Computed values

Calculations on a (101)-oriented surface of Mg4Pd5Bi in P4/mmm (9.5 Å thin film) with MACE-MPA-0 (machine-learned potential) yield a surface formation energy of 1.2 J/m².

Calculations on a (100)-oriented surface of V8Cr in I4/mmm (13.3 Å thin film) with HSE03 (remark: doubtful: it includes the strain energy of another functional's geometry) yield a surface formation energy of 2.5 J/m².

With SOGGA, we obtain for a (11-20)-oriented surface of RbNiInCl6 in P312 (12.7 Å thin film) (remark: doubtful: it includes the strain energy of another functional's geometry) a surface formation energy of 0.2 J/m².

With HSE06, we obtain for the (100) surface of Ti3Ge in Cmcm (9.0 Å film) (remark: doubtful: it includes the strain energy of another functional's geometry) a surface formation energy of 2.5 J/m².

With PBEsol, we obtain for a (100)-oriented surface of ScZn2Ga2 in I4/mmm (5.9 Å thin film) a surface formation energy of 1.4 J/m².

With HISS, we obtain for a (010)-oriented surface of TiTa2Se4 in C2/m (8.5 Å thin film) (remark: doubtful: it includes the strain energy of another functional's geometry) a surface formation energy of 1.0 J/m².

Calculations on the (100) surface of Hf4NiGe in I422 (12.9 Å film) with PBEsol yield a surface formation energy of 2.3 J/m².

With TM, we obtain for a (100)-oriented surface of SrZn2Al2 in I4/mmm (8.4 Å thin film) (remark: doubtful: it includes the strain energy of another functional's geometry) a surface formation energy of 1.2 J/m².

With PET-OMAD-S (machine-learned potential), we obtain for a (100)-oriented surface of Hf2Ga2Al in Fdd2 (7.0 Å thin film) a surface formation energy of 1.7 J/m².

With r2SCAN, we obtain for a (010)-oriented surface of Ga6PAs5 in Cm (17.9 Å thin film) a surface formation energy of 0.7 J/m².

Calculations on the (100) surface of CuO in I4/m (10.3 Å film) with optPBE-vdW (remark: doubtful: it includes the strain energy of another functional's geometry) yield a surface formation energy of 0.6 J/m².

With r2SCAN, we obtain for a (001)-oriented surface of Ag4Si in P-421c (8.6 Å thin film) (remark: doubtful: it includes the strain energy of another functional's geometry) a surface formation energy of 1.1 J/m².